At the r²SCAN level, SrSiP₂ (C2/c, No. 15) shows a mean Bader basin volume (Sr) of 19.6 Å³, a mean Bader basin volume (Si) of 8.6 Å³ and a mean Bader basin volume (P) of 32.0 Å³.

According to r²SCAN, Ti₅NbSn₃ (P6₃/mcm, No. 193) has a states at Fermi level with spin-orbit coupling of 0.64 per eV per atom.

According to r2SCAN+U+rVV10, CoVBr6 (C2/m) has an energy of formation of -0.71 eV/atom.

According to r²SCAN, Sr2AuGa3Sn4 (P-4m2) has an energy of formation of -0.39 eV/atom.

At the r²SCAN level, CaZn₅Al₂ (Immm, No. 71) shows a states at the Fermi level per eV per atom of its element (Ca 3d) of 0.30, a states at the Fermi level per eV per atom of its element (Zn 3d) of 0.008 and a states at the Fermi level per eV per atom of its element (Al 3p) of 0.37.

According to HSE, CaMg5P4 (P-3m1) has a computed least direct gap of 2.79 eV and a computed band gap with spin-orbit coupling of 1.97 eV.

At the r²SCAN level, Y₃FeSn₃ (C2/m, No. 12) shows an electrons per atom (filled shells, Y 4d) of 2.1, a band centre from the Fermi level (filled shells, Y 4d) of -1.86 eV, an electrons per atom (filled shells, Fe 3d) of 6.7, a band centre from the Fermi level (filled shells, Fe 3d) of -2.56 eV, an electrons per atom (filled shells, Sn 5s) of 1.4 and a band centre from the Fermi level (filled shells, Sn 5s) of -7.73 eV.

At the r²SCAN level, K₃Sc(IO₃)₆ (P1̄, No. 2) shows an electrons per atom (filled shells, O 2p) of 5.0 and a band centre from the valence band top (filled shells, O 2p) of -2.20 eV.

At the r2SCAN+rVV10 level, MnTi₄Te₈ (C2/m, No. 12) shows a mean Bader charge (Mn) of 0.93 e, a mean Bader charge (Ti) of 1.46 e and a mean Bader charge (Te) of -0.85 e.

At the r²SCAN level, In₄Sn₃O₁₂ (P1, No. 1) shows a gap slope with pressure of 42.9 meV/GPa, a computed gap slope with log volume of -7.74 eV, a computed least direct gap slope with log volume of -8.45 eV and a hydrostatic bulk modulus of 180 GPa.

According to r²SCAN, Ca₂Pt₃CuSb₄ (P4̄m2, No. 115) has a states at the Fermi level per eV per atom of its element (Ca 3d) of 0.17, a states at the Fermi level per eV per atom of its element (Pt 5d) of 0.24, a states at the Fermi level per eV per atom of its element (Cu 3d) of 0.10, a states at the Fermi level per eV per atom of its element (Sb 5s) of 0.044 and a states at the Fermi level per eV per atom of its element (Sb 5p) of 0.34.

At the r2SCAN+rVV10 level, Na2PaNp2Se6 (C2/m) shows a nearest neighbours (Pa–Se) of 2.86 Å, a nearest neighbours (Np–Se) of 2.93 Å and a nearest neighbours (Na–Se) of 3.02 Å.

According to r²SCAN, SrCu₂Ga₃ (P6/mmm, No. 191) has an interband ε2 (3 eV) of 9.8 and an interband ε2 (5 eV) of 6.8.

According to r²SCAN, MnFe₃ (Pm3̄n, No. 223) has a field gradient Vzz (Mn) of 0.00 ×10²¹ V/m², a field gradient Vzz (Fe) of -5.74 ×10²¹ V/m² and a field gradient's asymmetry (Fe) of 0.00.

At the r²SCAN level, Y₂PtAl₆Ge₄ (R3̄m, No. 166) shows a colour CIELAB (L*) of 77, a colour CIELAB (a*) of 0.00, a colour CIELAB (b*) of 8 and a colour CIELAB (C*) of 8.

According to r²SCAN, PbHg₂UO₆ (R3̄, No. 148) has a mean electron mass of 44.00 m_e.

According to r2SCAN+U, Co₇Sb₂O₁₂ (C2, No. 5) has an elastic constant (C11) of 234 GPa, an elastic constant (C12) of 121 GPa, an elastic constant (C13) of 105 GPa, an elastic constant (C22) of 253 GPa, an elastic constant (C23) of 105 GPa and an elastic constant (C33) of 270 GPa.

According to r²SCAN, K₃TmSc₂O₆ (C2/m, No. 12) has a hole mass (along a) of 1.3 m_e, a hole mass (along b) of 1.3 m_e and a hole mass (normal to the ab plane) of 8.1 m_e.

According to r²SCAN, iridium-193 Mössbauer spectra of Hf₂Ir (I4/mcm, No. 140) has an isomer shift against Ir metal (Ir) of 2.26 mm/s.

According to r²SCAN, EuReH₉ (Cmcm, No. 63) has an energy above hull of 0.0 meV/atom, a cohesive energy of 3.10 eV/atom, a density of 5.98 g/cm³ and a formation energy with spin-orbit coupling of -0.291 eV/atom.

According to r²SCAN, GdAgGe (P-62m) has a states at the Fermi level per eV per atom of its element (Gd 5d) of 0.13, a states at the Fermi level per eV per atom of its element (Gd 4f) of 0.007, a states at the Fermi level per eV per atom of its element (Ag 4d) of 0.014, a states at the Fermi level per eV per atom of its element (Ge 4s) of 0.002 and a states at the Fermi level per eV per atom of its element (Ge 4p) of 0.076.

At the r²SCAN level, In12Ga7Sn (R-3) shows an electrons per atom (filled shells, Ga 4p) of 1.9, a band centre from the Fermi level (filled shells, Ga 4p) of -3.50 eV, an electrons per atom (filled shells, Sn 5s) of 1.4, a band centre from the Fermi level (filled shells, Sn 5s) of -6.70 eV, an electrons per atom (filled shells, Sn 5p) of 2.3 and a band centre from the Fermi level (filled shells, Sn 5p) of -3.43 eV.

According to HSE, AuSe₂O₅ (C2/c, No. 15) has a computed least direct gap of 1.86 eV and a computed band gap with spin-orbit coupling of 1.83 eV.

At the r²SCAN level, Y₅Pd₂Au (I4/mcm, No. 140) shows a volume of 24.9 Å³/atom.